Simulation summary

formula, symmetry, system, method, remark, result
the reaction H2O* → OH* + H* on Si-terminated IrSi(011) (axes b < a < c) precovered with 5.1 OH per nm², -, 1.57 nm² cell, RPBE//rev-vdW-DF2, -, Ea from the adsorbed reactant 1.14 eV; ETS relative to the gas-phase reactant 0.95 eV
amorphous phase of GeS2, -, "reaction S-S + HBr → S-Br + H-S of one molecule with one S-S bond, at one 2.06 Å bond picked as typical, with the attacked S bonded to 1 S and 1 Ge, and the leaving S to 1 S and 1 Ge at an angle of 94° to the bond", transition-state theory on r²SCAN+rVV10, not checked against measurements; a learned potential made the glass; no tunnelling or back reaction, pre-exponential factor including the ZPE term at 900 °C (log10 of the value in s⁻¹) 11.9
MoC, P-6m2, "Ni migration by the vacancy mechanism, on Mo's site, paired with a vacancy of Mo", r²SCAN, not checked against measurements; activation energies built on it missed their lab check, "migration energy in the (001) plane 2.71 eV; upper-bound activation energy for migration in three dimensions 3.34 eV; maximum saddle-point energy of the dopant-moving jumps, with the lowest dopant–vacancy pair as zero 1.88 eV"
AlTiN2, I41/amd, "He bound to the N vacancy, He next to 2 Ti and 1 Al and 3 N", r²SCAN+rVV10 on rescaled r²SCAN geometries, not checked against measurements, "binding energy of interstitial helium to the vacancy excluding ZPE (positive for attraction) 1.44 eV; Eb(He–vacancy) for interstitial He (positive = bound, incl. r²SCAN ZPE) 1.48 eV"
1T-hafnium disulphide, P-3m1, "Ir substitutional on Hf, in the growth that favours it most, with chemical potentials relative to the elements of -0.39 eV for Ir and -4.21 eV for Hf", r²SCAN+rVV10 with HSE06 band edges + a polaron self-interaction correction, not checked against measurements, E_form at the VBM (q = 0) 1.60 eV
the reaction Rh(CH2CHCHCH2)(Cp)* → Rh(cyclo[CCHCHCHCH])(CH2CHCHCH2)* + H* on Rh(111) precovered with 1.9 (Cp) per nm², -, 1.57 nm² cell, harmonic transition-state theory on optB88-vdW//rev-vdW-DF2, "the same calculation in rev-vdW-DF2 missed its lab check on clean surfaces' barriers; may be too fast, as any rise to the separated fragments isn't counted", "log10 of the reactive uptake coefficient at 300 °C, excluding site blocking by the layer 0.0"
β-Si3N4(0001) with 6.0 NH2 and 6.0 NH per nm², -, "C atom (in a molecule with no bond to the surface; bonded to 2 O and C) of intact adsorbed EtCOOH, coverage 0.67 per nm²", r²SCAN+rVV10, -, shortest C–O bond 1.22 Å; max. C-O bond distance 1.32 Å; C–C bond length 1.51 Å; z coordinate relative to the highest non-hydrogen atom of the slab without adsorbate 2.4 Å
amorphous phase of In-Ga-Zn-O with 4:1:1 cation stoichiometry, -, "O atom (bonded to 2 In and 1 Ga; 2.85 Å from the defect) at an O vacancy holding two H (charge 0; as two H on metals; the missing O was bonded to 3 In and 1 Zn; nearest metals In at 2.2 Å, Zn at 2.2 Å, In at 2.3 Å, In at 2.5 Å and Ga at 3.2 Å)", LAK on r²SCAN geometries, such values missed their lab check; a learned potential made the glass, ¹⁷O C_Q 3.76 MHz
the aqueous cleavage of the Si-O bond of SiF3-OSn(OH)3 (a cluster model of a silicate of Sn) by F⁻, -, "3 further explicit waters, etchant at 1 mol/L, associative path", ωB97M-V/SMD//B3LYP-D4, "this method missed its lab check; includes the metal's uptake of water; the metal may hold too few waters; forms with a further bridge, which can be much lower, were left out", "electronic energy of INT3 (adduct) relative to the separated reactants -168.2 kJ mol⁻¹; relative electronic energy of the H-transfer transition state TS4 (separated reactants as zero) -163.7 kJ mol⁻¹; E_rel of intermediate 4 (adduct, electronic energy, zero at isolated reactants) -168.5 kJ mol⁻¹; electronic energy of TS5 (Si–O bond cleavage) relative to the separated reactants -138.2 kJ mol⁻¹; ΔE_elec of the product complex vs. separated reactants -146.6 kJ mol⁻¹"
amorphous In-Ga oxide (In:Ga = 2:1), -, "In atom (bonded to 6 O; 3.98 Å from the defect) at an O vacancy (charge +2; the missing O was bonded to 3 In and 1 Ga; nearest metals Ga at 1.8 Å, In at 2.1 Å, In at 2.1 Å, In at 2.6 Å and Ga at 3.8 Å)", r²SCAN, "not checked against measurements; a learned potential made the glass; includes a lasting rearrangement of the glass; without the cell's charged background, about 0.2 eV higher per unit of positive charge; with the core hole its sign may differ", "In 1s binding energy shift without final-state effects, relative to the In average in the defect-free film 0.18 eV; change in the atom's initial-state In 1s binding energy on introducing the defect 0.33 eV"
polar Pca2_1 ZrO2(111) slab between the (0001) faces of two ruthenium electrodes shorted together, -, "6 cation planes thick, hcp Ru strained to fit the film, abrupt single-domain model, polarization counted from cubic fluorite, with 1/2 F added for each outermost cation at its top interface, polarized toward the top interface, at the interface that the polarization points away from", r²SCAN+rVV10, not checked against measurements; the film became distorted at an interface, "interfacial separation (outermost film cations to first electrode plane) 2.90 Å; buckling Δz of the first electrode plane 0.15 Å; Bader charge summed over the near half of the electrode, per interface area 1.51 e/nm²; mean O Bader charge (outermost O sites of the film) -1.25 e; greatest out-of-plane protrusion of the film's O atoms past its interfacial cation layer 0.99 Å"
an O vacancy with added H and F near the interface of amorphous HfO2 on amorphous SiO2, -, 1.2 Å into the amorphous HfO2 from interface 1, HISS, one site in one model; shallow levels aren't counted, most stable defect charge state with the Fermi energy at the amorphous HfO2 valence-band edge 2 e; stable charge state with the Fermi level at the conduction band minimum of a-HfO2 0.00 e